First-principles data

Task: estimate the PET-OMat-S (machine-learned potential) result for a neutral Pt vacancy defect (next to 6 Ag and 6 Pt) in Pt3Ag2 (R-3m) (Pt-rich case, periodic cell with 35 atoms).
Answer: defect formation enthalpy ΔHf 1.56 eV